Simulation summary

NbMo2Se2Te4 (P3m1)
functional: LDA
density of electronic states g(E) within roughly 0.2 eV on either side of the Fermi level: 0.490 states/eV per atom

NbNi2 (Immm, orthorhombic), biaxial ε∥ = +3.6%, (001) plane
functional: vdW-DF-cx
density of electronic states g(E) within roughly 0.2 eV on either side of the Fermi level: 0.749 states/eV per atom
average vF: 3.764 10⁵ m/s
strain energy per atom: 37.08 meV atom⁻¹
average in-plane normal stress (+ tensile, − compressive): 12.79 GPa

ordered Mo0.5W0.5N (P-6m2, hexagonal), keeping the ZrWN2 lattice
functional: HSE06
density of electronic states g(E) within roughly 0.2 eV on either side of the Fermi level: 0.631 states/eV per atom
average vF: 4.507 10⁵ m/s

PtCu (Pmma, orthorhombic)
functional: AM05
density of electronic states g(E) within roughly 0.2 eV on either side of the Fermi level: 0.952 states/eV per atom
average vF: 3.099 10⁵ m/s

HgP2 (P63/mmc, hexagonal), 4 GPa
functional: TASK
density of electronic states g(E) within roughly 0.2 eV on either side of the Fermi level: 0.053 states/eV per atom

CuHf2Sb3 (P-4m2, tetragonal)
functional: LDA
density of electronic states g(E) within roughly 0.2 eV on either side of the Fermi level: 0.560 states/eV per atom

Al2ScZn (F-43m, cubic)
functional: WC
density of electronic states g(E) within roughly 0.2 eV on either side of the Fermi level: 0.696 states/eV per atom

TaVAu6 (Cmmm, orthorhombic)
functional: HSEsol
density of electronic states g(E) within roughly 0.2 eV on either side of the Fermi level: 0.285 states/eV per atom
spin polarization around the Fermi energy: 29.57 %
largest atomic spin magnetic moment: 2.584 μ_B

InB3P2As2 (Amm2, orthorhombic)
functional: LDA
density of electronic states g(E) within roughly 0.2 eV on either side of the Fermi level: 0.050 states/eV per atom

Zr2Fe2Al (Immm, orthorhombic), +3% [100] uniaxial strain, lateral dimensions fixed
functional: v2-sregTM
density of electronic states g(E) within roughly 0.2 eV on either side of the Fermi level: 0.706 states/eV per atom

Cd2Fe3Si (R-3m, rhombohedral), biaxial ε∥ = +1.6%, (0001) plane
functional: PBEsol
density of electronic states g(E) within roughly 0.2 eV on either side of the Fermi level: 0.762 states/eV per atom
spin polarization around the Fermi energy: -53.59 %
largest atomic spin magnetic moment: 2.037 μ_B
average in-plane normal stress (+ tensile, − compressive): 3.868 GPa

NbO2 (P42/mnm, tetragonal), keeping the TiO2 lattice
functional: PBEsol
density of electronic states g(E) within roughly 0.2 eV on either side of the Fermi level: 0.576 states/eV per atom

Ag5Al (P4/mmm, tetragonal), [100] axis strained uniaxially by +0.75%
functional: PBEsol
density of electronic states g(E) within roughly 0.2 eV on either side of the Fermi level: 0.287 states/eV per atom
strain energy per atom: 0.426 meV atom⁻¹
axial stress under uniaxial loading (tensile positive): 0.542 GPa

NbVMo2 (Imm2, orthorhombic)
functional: WC
density of electronic states g(E) within roughly 0.2 eV on either side of the Fermi level: 0.674 states/eV per atom
average vF: 5.442 10⁵ m/s

CaAu2AlS4 (I-42m)
functional: MS2
density of electronic states g(E) within roughly 0.2 eV on either side of the Fermi level: 0.259 states/eV per atom

Ti6PtAu (Pm-3), on the lattice of Ti6PtIn
functional: PBEsol
density of electronic states g(E) within roughly 0.2 eV on either side of the Fermi level: 1.172 states/eV per atom